We ran HSE06 on the (001) face of orthorhombic TaMoB (Cmcm) (7.9 Å thick film) and found that its calculated band-gap energy is 0.0 eV.
We ran SG4 on rhombohedral CdHgS2 (R-3m) and found that its calculated band-gap energy is 0.7 eV.
When the (001) surface of MgSc3Zn (Cmcm) (9.4 Å film) is calculated with EV93, the calculated band-gap energy is 0.0 eV.
We ran r²SCAN on orthorhombic YAgSe2 (P2_12_12_1) and found that its calculated band-gap energy is 1.6 eV.
When trigonal PdNiAuIn2 (P3m1) is calculated with HISS, the calculated band-gap energy is 0.0 eV.
We ran HSE06 on monoclinic Ba2ZnNAs (P2_1/m) and found that its calculated band-gap energy is 1.4 eV.
We ran HSE06+D3 on trigonal Sn2TeS6 (P-31m) and found that its calculated band-gap energy is 1.5 eV.
When a (11-20)-oriented film of SrAlSiH (thickness ≈ 8 Å, F substituted for the outermost H) is calculated with HSE06, the calculated band-gap energy is 1.3 eV.